Simulation summary

compound; symmetry; functional; result; experiment
CsLiPaCl6; P-31c; r2SCAN+rVV10; E_form -2.28 eV/atom; -
GeNb2O6; R3; DFT-r2SCAN; electron eff. mass (ab plane) 3.4 mₑ; -
KPO₃; #62; DFT-r2SCAN; "energy above hull (E_hull) 13 meV atom⁻¹; atomisation energy per atom 4.99 eV/atom; theoretical density 2.43 g/cm³"; KPO3 (phase not stated): density = 2.45 g/cm³ (293 K)
Mg₂Si₂As₃P; #5; r2SCAN shifted to the HSE06 gap; "nb(589 nm) 3.20; refractive index n in the crystallographic c direction at λ = 589 nm 3.20; RI (589 nm, ⊥ bc plane) 3.28"; -
SnCdK; #44; DFT-r2SCAN; computed bandgap energy 0.00 eV; -
HgLiRbTe₂; #119; DFT-HSE06; computed bandgap energy 1.39 eV; -
Ni₄Sc₃Ge₂Si₂; #71; DFT-r2SCAN; "ε2 at 3 eV excluding the intraband (Drude) term 14; ε2 at 5 eV excluding the intraband (Drude) term 9.7"; -
Rb2MgCl4; I4/mmm; r2SCAN+rVV10; "electric field gradient Vzz at Rb -0.88 ×10²¹ V/m²; η of the EFG at Rb 0.00; absolute value of the nuclear quadrupole coupling constant of rubidium 2.85 MHz; position of the highest-frequency peak in the rubidium NQR spectrum 1.42 MHz; electric field gradient Vzz at Mg -0.40 ×10²¹ V/m²; η of the EFG at Mg 0.00"; -
La6Ni2Au; Immm; DFT-r2SCAN; "per-atom electron population of the occupied La(5d) states 2.3; La 5d-band center vs. EF (occupied states) -1.47 eV; per-atom electron population of the occupied La(4f) states 0.2; La 4f-band center vs. EF (occupied states) -1.37 eV; per-atom electron population of the occupied Ni(3d) states 8.8; Ni 3d-band center vs. EF (occupied states) -2.15 eV"; -
Sn₂Ca₃O₇; #36; DFT-r2SCAN; "hole effective mass along the c axis 7.2 mₑ; effective mass of holes in the b direction 9.5 mₑ; a-axis hole effective mass 16 mₑ"; -
AgIrScY; #216; DFT-r2SCAN; "mean Bader charge on yttrium atoms 1.66 e; mean Bader charge on scandium atoms 1.58 e; mean Bader charge on iridium atoms -2.24 e; mean Bader charge on silver atoms -1.00 e"; -
Ag₂YCa; #123; DFT-r2SCAN; bulk elastic modulus 57 GPa; -
FeOF; #26; DFT-HSE06; "largest sphere-integrated Fe moment magnitude 3.92 Bohr magnetons; largest sphere-integrated O moment magnitude 0.12 Bohr magnetons"; FeOF (tetragonal, P42/mnm): ordered moment = 4.8 μB (for Fe, neutron diffraction)
Pt₂IrMg₇; #156; DFT-r2SCAN; "mean Bader charge on magnesium atoms 1.52 e; mean Bader charge on iridium atoms -4.00 e; mean Bader charge on platinum atoms -3.32 e"; -
Y₄Sb₃Te; #47; r2SCAN+rVV10; "C44 28.2 GPa; C55 72.3 GPa; C66 28.3 GPa"; -
RhNiLa₂O₆; #12; r2SCAN+U; C46 -29.0 GPa; -